Co3Pt5 in Cmmm, no. 65 by r2SCAN → net magnetic moment μ 1.03 μB per atom
perovskite CaHfS3 by r2SCAN+rVV10 → net magnetic moment μ 0.00 μB per atom